Computed values

crystal	space group	system	functional	remark	result
monoclinic Sr$_{2}$Ag(BO$_{3}$)$_{2}$	C2/m, no. 12	-	r²SCAN and HSE06	-	ε(0) 10.2
orthorhombic Cs$_{2}$ZrSe$_{3}$ (cesium zirconium selenide)	Cmcm, no. 63	-	r²SCAN+rVV10	-	largest phonon frequency in the Brillouin zone 308 cm^-1; zone-center wavenumber ν$_{LO}$ of the highest longitudinal mode 308 cm^-1; phonon band centre 110 cm^-1; Θ$_{D}$ from the first moment of the phonon DOS 211 K; widest phononic band gap 20 cm^-1; E$_{ZPE}$ 20.4 meV per atom
YCrSbO6	P-31c	-	r²SCAN+U	-	E$_{form}$ -2.46 eV atom⁻¹
Sr(PF6)F	P-1	holes	r²SCAN with spin–orbit coupling	-	900 K Seebeck coefficient when doped to 1e+18 carriers per cubic centimeter 793 μV K⁻¹; 900 K Seebeck coefficient when doped to 1e+19 carriers per cubic centimeter 595 μV K⁻¹; 900 K Seebeck coefficient when doped to 1e+20 carriers per cubic centimeter 397 μV K⁻¹; 900 K Seebeck coefficient when doped to 1e+21 carriers per cubic centimeter 201 μV K⁻¹
monoclinic BaSiS$_{3}$	C2/c, no. 15	at T = 300 K	r²SCAN+rVV10	-	a-axis lattice thermal conductivity 0.91 W/mK; phonon thermal conductivity along b 1.1 W/mK; lattice part of the thermal conductivity along c 1.4 W/mK
tetragonal KNaLaNbO$_{5}$	P4/nmm, no. 129	-	r²SCAN	-	ν of the strongest IR band 362 cm^-1; maximum IR mode intensity 1719 km/mol; infrared intensity sum 6098 km/mol; highest polar LO phonon frequency 856 cm^-1
monoclinic Ca$_{5}$MgS$_{6}$ (calcium magnesium sulfide)	C2/m, no. 12	-	r²SCAN	without LO-TO splitting	highest Γ-point phonon frequency 290 cm^-1
monoclinic scandium sesquioxide	-	conduction electrons	HSE06 with spin–orbit coupling	-	largest ratio of power factor to scattering time at room temperature 4.4 ×10¹⁰ W/(m K² s); largest ratio of power factor to scattering time at 600 K 12 ×10¹⁰ W/(m K² s); largest ratio of power factor to scattering time at 900 K 17 ×10¹⁰ W/(m K² s)